According to HSE06, cubic barium zirconate in Pm-3m, cubic has a heat of formation of -3.43 eV/atom. In the lab, BaZrO3 (Pm-3m) shows a formation enthalpy of -1779.5 kJ/mol (298 K).
At the LDA level, CdI2-type cobalt(II) bromide shows a bulk modulus B of 32 GPa. Experiment gives it a bulk modulus of 24.9 GPa.